According to transition-state theory on optB88-vdW//r2SCAN+rVV10, the reaction Ru(chd)(CO)3 → Ru(chd)(CO)2* + CO (Ru(chd)(CO)3 = tricarbonyl(1,3-cyclohexadiene)ruthenium) on a-SiO2 with an OH site density of 4.1 sites/nm² (1.45 nm² cell, gas at 10 Pa) (remark: not checked against measurements; one patch of a glass that a learned potential made; the slab has a lower form; with estimated vibrations) has a kB T² d ln k_des/dT for the gaseous product at 250 °C of 0.12 eV and a log10 of the desorption rate constant of the gaseous product in s⁻¹ at 250 °C of 12.3.
At the transition-state theory on optB88-vdW//r2SCAN+rVV10 level, the reaction O-H* + SiMe2(NMe2)2 → O-SiMe2(NMe2)* + HNMe2 (SiMe2(NMe2)2 = bis(dimethylamino)dimethylsilane) on β-Si3N4(0001) with 6.0 OH and 6.0 NH per nm² (1.50 nm² cell, gas at 10 Pa) (remark: not checked against measurements; the slab has a lower form) shows a kB T² d ln k_des/dT for the gaseous product at 250 °C of 0.89 eV and a log10 of the desorption rate constant of the gaseous product in s⁻¹ at 250 °C of 8.0.